HLE16 predicts that KAlO$_2$ (potassium metaaluminate) (Pbca, no. 61) has a mean electron effective mass of 0.53 m_e.

HSE06 predicts that Nb$_3$W$_2$Mo$_3$ (Immm, no. 71) has a formation energy of -0.13 eV/atom.